Within DFT-PBEsol, Ba$_4$MgCd$_3$ [Im$\bar{3}$m, No. 229] is found to have a logarithmic mean energy of the phonons that couple of 6.9 meV, a London penetration depth without defects of 57 nm, a coherence length without defects of 2613 nm and a product of λ and the phonons' mean square energy of 32 meV². SrPt$_3$Ga$_2$ [P6/mmm, No. 191] was studied in DFT-PBEsol, where its logarithmic mean energy of the phonons that couple equals 10.8 meV and its product of λ and the phonons' mean square energy equals 52 meV². Within DFT-PBEsol, Li$_4$GaGe$_3$ [P4/mmm, No. 123] is found to have a logarithmic mean energy of the phonons that couple of 16.0 meV, a London penetration depth without defects of 30 nm, a coherence length without defects of 314 nm, a spread of the superconducting gap over the Fermi surface of 43 % and a product of λ and the phonons' mean square energy of 255 meV². BaYTe2 [P63/mmc] was studied in DFT-PBEsol, where its logarithmic mean energy of the phonons that couple equals 10.8 meV and its product of λ and the phonons' mean square energy equals 45 meV².